We ran LAK on r2SCAN geometries on the 30 In atoms in non-crystalline In–Ga–Zn oxide with [In]:[Ga]:[Zn] = 5:1:6 (defect-free, melt-quenched sample 1) (remark: such values missed their lab check, which had only other elements; a learned potential made the glass) and found that its site-averaged absolute value of C_Q for ¹¹⁵In (all In sites) is 201 MHz, its average absolute nuclear quadrupole coupling constant (C_Q) of ¹¹⁵In for the 13 sites with 5-fold oxygen coordination is 226 MHz and its average absolute nuclear quadrupole coupling constant (C_Q) of ¹¹⁵In for the 15 sites with 6-fold oxygen coordination is 171 MHz. We ran harmonic transition-state theory on optB88-vdW//rev-vdW-DF2 on CH3CH* → CH2CH* + H* on the Si-terminated TaSi2(10-12) surface (remark: the same calculation in rev-vdW-DF2 missed its lab check on barriers) and found that its log10 k_f(200 °C) in s⁻¹ is 5.9, its log10 k_f(300 °C) in s⁻¹ is 7.1, its log10 k_f(400 °C) in s⁻¹ is 7.9 and its log10 of the reverse rate constant in s⁻¹ at 300 °C, per site at unit coverages is 7.6. When an In atom (neighbours O at 2.02, 2.03, 2.04 and 2.06 Å; nearest metal Ga at 3.42 Å; 2.32 Å from the defect) at an O vacancy (charge +1; the missing O was bonded to 2 In and 1 Ga; nearest metals Ga at 2.0 Å, In at 2.3 Å, In at 2.4 Å, Ga at 2.9 Å and In at 3.5 Å) in a-In-Ga-O (cation ratio In:Ga = 3:1) is calculated with LAK on r2SCAN geometries (remark: not checked against measurements; a learned potential made the glass; it may ionize in a larger cell; the isotropic part lacks core polarization; this form is never the stable one in HSE06), the isotropic part of the ¹¹⁵In hyperfine tensor is 153 MHz, the principal ¹¹⁵In hyperfine coupling constant of least magnitude is 145 MHz, the principal hyperfine parameter A_ii of ¹¹⁵In (second largest in magnitude) is 146 MHz and the largest-magnitude principal value of the ¹¹⁵In hyperfine tensor is 168 MHz. When an O atom (neighbours Ga at 1.87 Å (which has 4 O), In at 2.09 Å (5 O), In at 2.21 Å (5 O), In at 2.54 Å (4 O); 2.4 Å from the defect) at an O vacancy (charge 0; the missing O was bonded to 2 In and 1 Ga; nearest metals Ga at 1.9 Å, In at 1.9 Å, In at 2.4 Å, Zn at 3.3 Å and Zn at 3.4 Å) in underdense amorphous InGaZnO4 of density 4.75 g/cm³ is calculated with r2SCAN ΔSCF (remark: not checked against measurements; a learned potential made the glass; the structure isn't a minimum in HSE06), the XPS chemical shift ΔE_b of the O 1s level relative to its mean in the defect-free film is 0.55 eV. When an N atom (bonded to 2 H and C, and to Si of the surface) of intact adsorbed aniline on dried amorphous SiO2 substrate with exposed, strained silicon sites and 1.4 × 10¹⁴ free OH groups per cm² (surface coverage 0.69 nm⁻²) is calculated with r2SCAN+rVV10 (remark: one small patch, and a learned potential made the glass; the surface is metastable, as it has a lower form), the internuclear distance of the nitrogen-hydrogen bond is 1.02 Å, the internuclear distance of the nitrogen-carbon bond is 1.47 Å, the distance from adsorbate N to the bonded surface Si atom is 1.92 Å and the z − z(top heavy atom of the adsorbate-free surface) is 0.2 Å. We ran r2SCAN-D4//ωB97X-D3(BJ) on the gas-phase dissociative electron attachment e⁻ + MgEt(OH) → MgEt⁻ + OH (remark: not checked against measurements) and found that its thermodynamic threshold (T = 0 K) is 3.76 eV. We ran PBEsol on extra O atom at an interstitial site in an W(110)/a-Al2O3/W(110) sandwich (in the electrode, 3.5 Å from interface 1, 8.8×10¹³ cm⁻²) (remark: one site in one model; only its sign was checked against measurements) and found that its change in n-type Schottky barrier height, ΔSBH_n (positive with rising EWF) is -0.01 eV. When the gas-phase reaction Mo(NMe2)5 → Mo(NMe2)4 + NMe2 is calculated with PBE0-D3(BJ) (remark: not checked against measurements), the bond dissociation enthalpy (BDE) at 298 K is 118.8 kJ/mol and the entropy change of the reaction at 298 K and 1 bar is 199 J/(mol K). When SrNi2As2 (space group I4/mmm) (r2SCAN structure) is calculated with LAK, the (ρ₀λ)_a, constant mean free path is 9.75 ×10⁻¹⁶ Ω m², the (ρ₀λ)_c, constant mean free path is 22.6 ×10⁻¹⁶ Ω m² and the ρ_0λ from the directionally averaged conductivity in the constant-mean-free-path approximation is 12.0 ×10⁻¹⁶ Ω m². When the gas-phase dissociative electron attachment e⁻ + MoCl(NCMe)2 → Mo(NCMe)2⁻ + Cl (NCMe: acetonitrile) is calculated with ωB97M-V//ωB97X-D3(BJ) (remark: not checked against measurements; spin-contaminated), the thermodynamic threshold (T = 0 K) is 4.01 eV. When Ir(cyclo[C(CHCH3)CHCHCHCH])(chd)* → Ir(chd)* + cyclo[C(CHCH3)CHCHCHCH]* on Ir(111) (chd: 1,3-cyclohexadiene) is calculated with harmonic transition-state theory on r2SCAN+rVV10//rev-vdW-DF2 (remark: the same calculation in rev-vdW-DF2 missed its lab check on barriers), the log10 k_f(200 °C) in s⁻¹ is 7.5, the log10 k_f(300 °C) in s⁻¹ is 8.7, the log10 k_f(400 °C) in s⁻¹ is 9.5 and the log10 of the reverse rate constant in s⁻¹ at 300 °C, per site at unit coverages is 3.0. We ran r2SCAN ΔSCF on r2SCAN+rVV10 geometries on an N atom (bonded to 3 H, and to Al of the surface) of intact adsorbed NH3 on a-Al2O3 with F coverage of 7.2 nm⁻² (surface coverage 0.90 nm⁻²) (remark: its lab check passed, but had no case like this; one small patch, and a learned potential made the glass; the surface is metastable, as it has a lower form; a bond of the surface opens) and found that its N 1s binding energy (referenced to the vacuum level of the adsorbate-free surface, calibrated to one measured line) is 407.85 eV. We ran r²SCAN on the hafnium-carbon pair (Hf_Si–C_Si) in beta-Si3N4 (space group P63/m) (charge 0, C1 but nearly Cs symmetry, atom: the defect's C, with 3 N as neighbours) and found that its largest principal self-force constant with all other atoms frozen is 54.9 eV/Å², its middle eigenvalue of the on-site force-constant matrix with all other atoms held fixed is 43.9 eV/Å² and its on-site force constant along the softest direction (all other atoms fixed) is 17.3 eV/Å². When the reaction SiFI* → SiI* + F* on Si-terminated Mo3Si(110) is calculated with harmonic transition-state theory on rev-vdW-DF2 (remark: this method missed its lab check on barriers; a lower path, on which other bonds change too, may exist; the barrier may be too low, as DFT didn't follow the whole path), the log10 k_f(200 °C) in s⁻¹ is 1.7, the log10 k_f(300 °C) in s⁻¹ is 3.6, the log10 k_f(400 °C) in s⁻¹ is 5.0 and the log10 of the reverse rate constant in s⁻¹ at 300 °C, per site at unit coverages is 5.9. When S on O's site in bixbyite In2O3 (space group Ia-3) (charge +1, spin 1/2, about C1 symmetry, nucleus: O with 4 In at 2.13 to 2.26 Å, 3.12 Å from the atom with the most spin) is calculated with DD-PBE0 on HSE06 geometries (remark: this charge is never the stable one), the ¹⁷O Fermi contact term is -14.4 MHz, the anisotropic ¹⁷O hyperfine coupling constant b (A∥ = a + 2b) is -7.74 MHz, the oxygen-17 quadrupole coupling constant (QCC) is -2.06 MHz and the N↑ − N↓ in the atom's Voronoi cell is 0.045 electrons. When one Ar atom in amorphous Nb2O5 (at one cell's lowest site, centred 2.72 Å from the nearest atom of the undisturbed glass, closest contact Ar to O 2.87 Å) is calculated with r2SCAN on r2SCAN+rVV10 geometries (remark: not checked against measurements; a learned potential made the glass), the dissolution energy (referenced to the free gas, negative if favorable) is 0.36 eV.